Task: estimate the r²SCAN with half a core hole result for an O atom (neighbours Ga at 1.83 Å (which has 4 O), Zn at 1.86 Å (4 O), In at 2.17 Å (6 O); 2.95 Å from the defect) at an O vacancy (charge 0; the missing O was bonded to 2 In and 1 Zn; nearest metals In at 1.6 Å, In at 2.3 Å, Ga at 2.8 Å, Zn at 2.9 Å and Ga at 3.4 Å) in amorphous multicomponent oxide with In, Ga and Zn cations in a mole ratio of 3:2:1 (remark: such values missed their lab check; a learned potential made the glass).
Answer: O K-edge NEXAFS onset shift referenced to the same atom without the defect 0.20 eV and change in oxygen K-edge X-ray absorption centroid energy from that of the same atom without the defect 0.13 eV

Q: What does r²SCAN with half a core hole give for an O atom (neighbours Ga at 1.81 Å (which has 5 O), Zn at 1.92 Å (4 O), Zn at 1.93 Å (4 O); 3.36 Å from the defect) at an O vacancy (charge 0; the missing O was bonded to 2 In and 1 Ga; nearest metals Ga at 1.2 Å, In at 1.8 Å, In at 2.6 Å, Ga at 3.3 Å and Zn at 3.6 Å) in amorphous InGaZnO4 of low density (5.53 g/cm³) (remark: such values missed their lab check; a learned potential made the glass)?
A: The O K-edge NEXAFS onset shift referenced to the same atom without the defect is 0.07 eV and the change in oxygen K-edge X-ray absorption centroid energy from that of the same atom without the defect is 0.10 eV.

Q: What does r²SCAN with half a core hole give for an O atom (neighbours Ga at 1.90 Å (which has 4 O), Zn at 1.98 Å (4 O), Zn at 2.05 Å (4 O), Zn at 2.10 Å (4 O); 1.75 Å from the defect) at an O vacancy (charge +2; the missing O was bonded to 2 Ga and 2 Zn; nearest metals Ga at 1.8 Å, Zn at 2.3 Å, Zn at 2.6 Å, Ga at 2.6 Å and Zn at 3.0 Å) in amorphous ternary oxide containing gallium and zinc in a mole ratio of 2 to 1 (remark: such values missed their lab check; a learned potential made the glass; includes a lasting rearrangement of the glass)?
A: The O K-edge NEXAFS onset shift referenced to the same atom without the defect is 0.42 eV and the change in oxygen K-edge X-ray absorption centroid energy from that of the same atom without the defect is -0.61 eV.

Q: What does r²SCAN with a full core hole give for an O atom (neighbours In at 2.12 Å (which has 5 O), In at 2.18 Å (5 O), In at 2.19 Å (5 O), In at 2.23 Å (6 O); 2.71 Å from the defect) at an O vacancy (charge +2; the missing O was bonded to 2 In, 1 Ga and 1 Zn; nearest metals In at 2.3 Å, In at 2.5 Å, Ga at 2.5 Å, Zn at 2.5 Å and In at 3.3 Å) in amorphous multicomponent oxide with In, Ga and Zn cations in a mole ratio of 1:2:1 (remark: such values missed their lab check; a learned potential made the glass)?
A: The O K-edge NEXAFS onset shift referenced to the same atom without the defect is -0.39 eV and the change in oxygen K-edge X-ray absorption centroid energy from that of the same atom without the defect is -0.04 eV.

Task: estimate the r²SCAN with half a core hole result for an O atom (neighbours Ga at 1.86 Å (which has 4 O), In at 2.25 Å (5 O), In at 2.35 Å (6 O), In at 2.41 Å (6 O); 2.4 Å from the defect) at an O vacancy (charge 0; the missing O was bonded to 1 In and 2 Ga; nearest metals Ga at 1.7 Å, Ga at 2.0 Å, In at 2.4 Å, In at 2.9 Å and Ga at 3.7 Å) in amorphous In-Ga oxide (In:Ga = 2:1) (remark: such values missed their lab check; a learned potential made the glass; it may ionize in a larger cell).
Answer: O K-edge NEXAFS onset shift referenced to the same atom without the defect -0.44 eV and change in oxygen K-edge X-ray absorption centroid energy from that of the same atom without the defect -0.37 eV

Q: What does LAK with a full core hole on r²SCAN geometries give for an O atom (of a hydroxyl; neighbours Zn at 2.02 Å (which has 4 O), Zn at 2.11 Å (5 O), Zn at 2.12 Å (4 O); H at 0.968 Å; 0.97 Å from the defect) at interstitial H (charge +1; as a hydroxyl; nearest metals Zn at 2.3 Å, Zn at 2.4 Å, Zn at 2.5 Å, Zn at 2.7 Å and Zn at 2.7 Å) in amorphous ternary oxide containing gallium and zinc in a mole ratio of 1 to 5 (remark: such values missed their lab check; a learned potential made the glass; includes a lasting rearrangement of the glass)?
A: The O K-edge NEXAFS onset shift referenced to the same atom without the defect is 1.71 eV and the change in oxygen K-edge X-ray absorption centroid energy from that of the same atom without the defect is 0.62 eV.

Task: estimate the r²SCAN with a full core hole result for an O atom (of a hydroxyl; neighbours Ga at 1.86 Å (which has 4 O), Zn at 2.02 Å (5 O); H at 0.969 Å; 0.97 Å from the defect) at interstitial H (charge +1; as a hydroxyl; nearest metals Ga at 2.3 Å, Zn at 2.5 Å, Ga at 2.5 Å, Ga at 2.5 Å and Zn at 2.8 Å) in amorphous In-Ga-Zn oxide (In:Ga:Zn = 1:4:1) (remark: such values missed their lab check; a learned potential made the glass).
Answer: O K-edge NEXAFS onset shift referenced to the same atom without the defect 1.64 eV and change in oxygen K-edge X-ray absorption centroid energy from that of the same atom without the defect 0.48 eV

Q: What does r²SCAN with a full core hole give for an O atom (neighbours Zn at 1.94 Å (which has 3 O), Ga at 1.95 Å (4 O), Zn at 2.02 Å (4 O), Zn at 2.14 Å (5 O); 3.47 Å from the defect) at an O vacancy (charge +2; the missing O was bonded to 1 Ga and 3 Zn; nearest metals Zn at 2.3 Å, Zn at 2.4 Å, Zn at 2.7 Å, Ga at 3.0 Å and Ga at 3.5 Å) in amorphous ternary oxide containing gallium and zinc in a mole ratio of 1 to 2 (remark: such values missed their lab check; a learned potential made the glass)?
A: The O K-edge NEXAFS onset shift referenced to the same atom without the defect is -0.09 eV and the change in oxygen K-edge X-ray absorption centroid energy from that of the same atom without the defect is -0.04 eV.

Task: estimate the LAK with a full core hole on r²SCAN geometries result for an O atom (neighbours In at 2.12 Å (which has 5 O), In at 2.19 Å (4 O), In at 2.33 Å (5 O), Zn at 2.37 Å (4 O); 2.43 Å from the defect) at an O vacancy (charge +2; the missing O was bonded to 3 In; nearest metals In at 2.3 Å, In at 2.5 Å, In at 2.8 Å, In at 3.2 Å and In at 3.2 Å) in amorphous In-Zn oxide (In:Zn = 5:1) (remark: such values missed their lab check; a learned potential made the glass).
Answer: O K-edge NEXAFS onset shift referenced to the same atom without the defect 0.27 eV and change in oxygen K-edge X-ray absorption centroid energy from that of the same atom without the defect -0.45 eV

Q: What does r²SCAN with a full core hole give for an O atom (neighbours Zn at 1.86 Å (which has 3 O), Zn at 1.95 Å (4 O), Zn at 2.14 Å (4 O), In at 2.17 Å (5 O); 2.46 Å from the defect) at an O vacancy (charge +2; the missing O was bonded to 1 In and 3 Zn; nearest metals Zn at 2.0 Å, Zn at 2.2 Å, Zn at 2.5 Å, In at 2.6 Å and In at 3.3 Å) in amorphous In-Zn oxide (In:Zn = 1:5) (remark: such values missed their lab check; a learned potential made the glass)?
A: The O K-edge NEXAFS onset shift referenced to the same atom without the defect is -0.57 eV and the change in oxygen K-edge X-ray absorption centroid energy from that of the same atom without the defect is -0.19 eV.

Q: What does r²SCAN with a full core hole give for an O atom (of a hydroxyl; neighbours Zn at 1.98 Å (which has 4 O), Zn at 2.15 Å (5 O), In at 2.33 Å (6 O); H at 0.983 Å; 0.98 Å from the defect) at interstitial H (charge +1; as a hydroxyl; nearest metals Zn at 2.4 Å, Zn at 2.4 Å, Zn at 2.5 Å, In at 2.8 Å and Ga at 2.8 Å) in amorphous multicomponent oxide with In, Ga and Zn cations in a mole ratio of 1:3:6 (remark: such values missed their lab check; a learned potential made the glass; includes a lasting rearrangement of the glass)?
A: The O K-edge NEXAFS onset shift referenced to the same atom without the defect is 1.77 eV and the change in oxygen K-edge X-ray absorption centroid energy from that of the same atom without the defect is 0.90 eV.

Task: estimate the r²SCAN with a full core hole result for an O atom (neighbours In at 2.08 Å (which has 5 O), In at 2.16 Å (5 O), In at 2.23 Å (5 O), In at 2.24 Å (4 O); 2.61 Å from the defect) at an O vacancy (charge 0; the missing O was bonded to 4 In; nearest metals In at 1.7 Å, In at 2.0 Å, In at 2.3 Å, In at 2.7 Å and In at 3.4 Å) in glassy In$_2$O$_3$ (remark: such values missed their lab check; a learned potential made the glass).
Answer: O K-edge NEXAFS onset shift referenced to the same atom without the defect -0.13 eV and change in oxygen K-edge X-ray absorption centroid energy from that of the same atom without the defect 0.17 eV

Q: What does r²SCAN with a full core hole give for an O atom (of a hydroxyl; neighbours Ga at 1.92 Å (which has 5 O), In at 2.18 Å (5 O); H at 0.980 Å; 0.98 Å from the defect) at interstitial H (charge +1; as a hydroxyl; nearest metals Ga at 2.5 Å, In at 2.6 Å, Zn at 2.7 Å, Ga at 2.9 Å and Ga at 3.3 Å) in amorphous multicomponent oxide with In, Ga and Zn cations in a mole ratio of 1:3:2 (remark: such values missed their lab check; a learned potential made the glass)?
A: The O K-edge NEXAFS onset shift referenced to the same atom without the defect is 2.01 eV and the change in oxygen K-edge X-ray absorption centroid energy from that of the same atom without the defect is 0.57 eV.

Q: What does LAK with a full core hole on r²SCAN geometries give for an O atom (neighbours Ga at 1.90 Å (which has 4 O), Ga at 1.93 Å (4 O), Zn at 2.04 Å (4 O), In at 2.33 Å (5 O); 3.16 Å from the defect) at an O vacancy (charge 0; the missing O was bonded to 2 In and 2 Zn; nearest metals In at 1.5 Å, Zn at 1.8 Å, Zn at 2.2 Å, Ga at 3.0 Å and In at 3.1 Å) in amorphous multicomponent oxide with In, Ga and Zn cations in a mole ratio of 1:1:4 (remark: such values missed their lab check; a learned potential made the glass)?
A: The O K-edge NEXAFS onset shift referenced to the same atom without the defect is 0.84 eV and the change in oxygen K-edge X-ray absorption centroid energy from that of the same atom without the defect is 0.28 eV.

Task: estimate the r²SCAN with half a core hole result for an O atom (neighbours Ga at 1.81 Å (which has 4 O), Ga at 1.86 Å (5 O), Ga at 2.08 Å (4 O); 2.18 Å from the defect) at an O vacancy (charge 0; the missing O was bonded to 3 Ga; nearest metals Ga at 1.4 Å, Ga at 1.7 Å, Ga at 2.3 Å, Ga at 3.0 Å and Ga at 3.6 Å) in amorphous Ga2O3 (remark: such values missed their lab check; a learned potential made the glass).
Answer: O K-edge NEXAFS onset shift referenced to the same atom without the defect -0.52 eV and change in oxygen K-edge X-ray absorption centroid energy from that of the same atom without the defect -0.09 eV

Task: estimate the r²SCAN with half a core hole result for an O atom (neighbours Ga at 1.78 Å (which has 5 O), Ga at 1.78 Å (4 O); 3.88 Å from the defect) at an O vacancy (charge 0; the missing O was bonded to 2 In and 2 Ga; nearest metals Ga at 1.0 Å, Ga at 2.2 Å, In at 2.2 Å, In at 2.8 Å and Ga at 3.2 Å) in amorphous ternary oxide containing indium and gallium in a mole ratio of 1 to 5 (remark: such values missed their lab check; a learned potential made the glass).
Answer: O K-edge NEXAFS onset shift referenced to the same atom without the defect -1.06 eV and change in oxygen K-edge X-ray absorption centroid energy from that of the same atom without the defect -0.33 eV

Task: estimate the r²SCAN with half a core hole result for an O atom (neighbours Ga at 1.83 Å (which has 4 O), In at 2.12 Å (4 O), In at 2.13 Å (4 O); 2.69 Å from the defect) at an O vacancy (charge 0; the missing O was bonded to 3 In; nearest metals In at 1.4 Å, In at 2.1 Å, In at 2.2 Å, Ga at 3.1 Å and Zn at 3.3 Å) in amorphous multicomponent oxide with In, Ga and Zn cations in a mole ratio of 2:3:1 (remark: such values missed their lab check; a learned potential made the glass).
Answer: O K-edge NEXAFS onset shift referenced to the same atom without the defect -0.96 eV and change in oxygen K-edge X-ray absorption centroid energy from that of the same atom without the defect -0.32 eV

Task: estimate the LAK with a full core hole on r²SCAN geometries result for an O atom (neighbours Ga at 1.94 Å (which has 4 O), Zn at 2.00 Å (4 O), Zn at 2.02 Å (3 O), Zn at 2.04 Å (4 O); 2.5 Å from the defect) at an O vacancy (charge 0; the missing O was bonded to 2 In and 2 Zn; nearest metals Zn at 1.6 Å, In at 1.9 Å, In at 2.4 Å, Zn at 2.6 Å and Ga at 3.3 Å) in amorphous multicomponent oxide with In, Ga and Zn cations in a mole ratio of 1:1:2 (remark: such values missed their lab check; a learned potential made the glass).
Answer: O K-edge NEXAFS onset shift referenced to the same atom without the defect -0.21 eV and change in oxygen K-edge X-ray absorption centroid energy from that of the same atom without the defect -0.15 eV

Task: estimate the LAK with a full core hole on r²SCAN geometries result for an O atom (neighbours Zn at 1.92 Å (which has 4 O), Ga at 2.07 Å (5 O), Zn at 2.24 Å (5 O), In at 2.30 Å (5 O), In at 2.34 Å (5 O); 2.88 Å from the defect) at an O vacancy (charge +2; the missing O was bonded to 3 In and 1 Zn; nearest metals In at 2.3 Å, In at 2.3 Å, In at 2.4 Å, Zn at 2.8 Å and Zn at 3.3 Å) in amorphous multicomponent oxide with In, Ga and Zn cations in a mole ratio of 2:1:3 (remark: such values missed their lab check; a learned potential made the glass).
Answer: O K-edge NEXAFS onset shift referenced to the same atom without the defect -0.04 eV and change in oxygen K-edge X-ray absorption centroid energy from that of the same atom without the defect 0.11 eV

Q: What does LAK with a full core hole on r²SCAN geometries give for an O atom (neighbours Ga at 1.97 Å (which has 5 O), In at 2.24 Å (4 O), In at 2.24 Å (6 O), In at 2.28 Å (5 O); 2.61 Å from the defect) at an O vacancy (charge 0; the missing O was bonded to 3 In and 1 Ga; nearest metals In at 1.7 Å, In at 2.0 Å, Ga at 2.4 Å, In at 2.7 Å and In at 3.6 Å) in amorphous ternary oxide containing indium and gallium in a mole ratio of 3 to 1 (remark: such values missed their lab check; a learned potential made the glass)?
A: The O K-edge NEXAFS onset shift referenced to the same atom without the defect is -0.20 eV and the change in oxygen K-edge X-ray absorption centroid energy from that of the same atom without the defect is 0.05 eV.

Q: What does r²SCAN with a full core hole give for an O atom (of a hydroxyl; neighbours In at 2.15 Å (which has 5 O), In at 2.34 Å (6 O), In at 2.52 Å (5 O); H at 0.978 Å; 0.98 Å from the defect) at interstitial H (charge +1; as a hydroxyl; nearest metals In at 2.6 Å, In at 2.7 Å, In at 2.8 Å, In at 2.9 Å and Ga at 3.1 Å) in amorphous multicomponent oxide with In, Ga and Zn cations in a mole ratio of 4:2:3 (remark: such values missed their lab check; a learned potential made the glass)?
A: The O K-edge NEXAFS onset shift referenced to the same atom without the defect is 2.27 eV and the change in oxygen K-edge X-ray absorption centroid energy from that of the same atom without the defect is 0.76 eV.

Task: estimate the r²SCAN with a full core hole result for an O atom (of a hydroxyl; neighbours Ga at 1.97 Å (which has 5 O), Ga at 1.99 Å (5 O), Zn at 2.37 Å (5 O); H at 0.990 Å; 0.99 Å from the defect) at interstitial H (charge +1; as a hydroxyl; nearest metals Ga at 2.3 Å, Ga at 2.5 Å, Ga at 2.5 Å, In at 2.6 Å and Zn at 3.0 Å) in amorphous In-Ga-Zn oxide (In:Ga:Zn = 2:2:1) (remark: such values missed their lab check; a learned potential made the glass).
Answer: O K-edge NEXAFS onset shift referenced to the same atom without the defect 1.94 eV and change in oxygen K-edge X-ray absorption centroid energy from that of the same atom without the defect 0.84 eV

Q: What does r²SCAN with half a core hole give for an O atom (of a hydroxyl; neighbours Ga at 1.85 Å (which has 4 O), Ga at 1.88 Å (4 O); H at 1.028 Å; 1.03 Å from the defect) at interstitial H (charge +1; as a hydroxyl; nearest metals Ga at 2.4 Å, Ga at 2.5 Å, Ga at 2.5 Å, Zn at 2.6 Å and Zn at 2.7 Å) in amorphous Ga-Zn oxide (Ga:Zn = 1:1) (remark: such values missed their lab check; a learned potential made the glass)?
A: The O K-edge NEXAFS onset shift referenced to the same atom without the defect is 2.48 eV and the change in oxygen K-edge X-ray absorption centroid energy from that of the same atom without the defect is 1.87 eV.

Task: estimate the r²SCAN with a full core hole result for an O atom (neighbours Ga at 1.90 Å (which has 4 O), Ga at 1.90 Å (5 O), Ga at 2.12 Å (5 O), Zn at 2.14 Å (4 O); 3.09 Å from the defect) at an O vacancy (charge +2; the missing O was bonded to 3 Ga and 1 Zn; nearest metals Ga at 2.1 Å, Ga at 2.3 Å, Ga at 2.8 Å, Zn at 2.9 Å and Ga at 3.1 Å) in amorphous ternary oxide containing gallium and zinc in a mole ratio of 5 to 1 (remark: such values missed their lab check; a learned potential made the glass; includes a lasting rearrangement of the glass).
Answer: O K-edge NEXAFS onset shift referenced to the same atom without the defect 0.33 eV and change in oxygen K-edge X-ray absorption centroid energy from that of the same atom without the defect 0.02 eV

Task: estimate the LAK with a full core hole on r²SCAN geometries result for an O atom (neighbours Zn at 1.93 Å (which has 3 O), Zn at 2.01 Å (4 O), In at 2.18 Å (6 O), In at 2.20 Å (5 O); 2.59 Å from the defect) at an O vacancy (charge +2; the missing O was bonded to 3 In and 1 Zn; nearest metals In at 2.2 Å, Zn at 2.2 Å, In at 2.5 Å, In at 2.5 Å and Zn at 3.2 Å) in amorphous ternary oxide containing indium and zinc in a mole ratio of 1 to 2 (remark: such values missed their lab check; a learned potential made the glass; includes a lasting rearrangement of the glass).
Answer: O K-edge NEXAFS onset shift referenced to the same atom without the defect -0.43 eV and change in oxygen K-edge X-ray absorption centroid energy from that of the same atom without the defect -0.07 eV

Q: What does LAK with a full core hole on r²SCAN geometries give for an O atom (of a hydroxyl; neighbours Ga at 1.85 Å (which has 4 O), In at 2.20 Å (6 O); H at 1.003 Å; 1.0 Å from the defect) at interstitial H (charge +1; as a hydroxyl; nearest metals Ga at 2.4 Å, Ga at 2.5 Å, In at 2.6 Å, Ga at 2.9 Å and In at 3.3 Å) in amorphous ternary oxide containing indium and gallium in a mole ratio of 1 to 2 (remark: such values missed their lab check; a learned potential made the glass; includes a lasting rearrangement of the glass)?
A: The O K-edge NEXAFS onset shift referenced to the same atom without the defect is 0.70 eV and the change in oxygen K-edge X-ray absorption centroid energy from that of the same atom without the defect is 0.59 eV.

Task: estimate the LAK with a full core hole on r²SCAN geometries result for an O atom (of a hydroxyl; neighbours Zn at 2.03 Å (which has 4 O), In at 2.15 Å (6 O), In at 2.29 Å (6 O); H at 1.011 Å; 1.01 Å from the defect) at interstitial H (charge +1; as a hydroxyl; nearest metals In at 2.6 Å, Zn at 2.7 Å, In at 2.7 Å, Ga at 2.7 Å and In at 3.0 Å) in amorphous multicomponent oxide with In, Ga and Zn cations in a mole ratio of 2:1:2 (remark: such values missed their lab check; a learned potential made the glass).
Answer: O K-edge NEXAFS onset shift referenced to the same atom without the defect 2.09 eV and change in oxygen K-edge X-ray absorption centroid energy from that of the same atom without the defect 1.08 eV

Task: estimate the r²SCAN with a full core hole result for an O atom (neighbours Zn at 2.04 Å (which has 4 O), Zn at 2.05 Å (4 O), Zn at 2.07 Å (4 O), In at 2.07 Å (4 O); 2.31 Å from the defect) at an O vacancy (charge +2; the missing O was bonded to 2 In and 2 Zn; nearest metals In at 2.1 Å, In at 2.2 Å, Zn at 2.4 Å, Zn at 2.7 Å and Zn at 3.3 Å) in amorphous ternary oxide containing indium and zinc in a mole ratio of 1 to 1 (remark: such values missed their lab check; a learned potential made the glass).
Answer: O K-edge NEXAFS onset shift referenced to the same atom without the defect -1.12 eV and change in oxygen K-edge X-ray absorption centroid energy from that of the same atom without the defect 0.20 eV

Q: What does LAK with a full core hole on r²SCAN geometries give for an O atom (neighbours Zn at 1.92 Å (which has 4 O), In at 2.07 Å (5 O), In at 2.10 Å (6 O), In at 2.42 Å (6 O); 1.86 Å from the defect) at an O vacancy (charge +2; the missing O was bonded to 3 In and 1 Zn; nearest metals Zn at 1.9 Å, In at 2.3 Å, In at 2.6 Å, In at 2.7 Å and In at 3.2 Å) in amorphous ternary oxide containing indium and zinc in a mole ratio of 2 to 1 (remark: such values missed their lab check; a learned potential made the glass)?
A: The O K-edge NEXAFS onset shift referenced to the same atom without the defect is 0.43 eV and the change in oxygen K-edge X-ray absorption centroid energy from that of the same atom without the defect is 0.05 eV.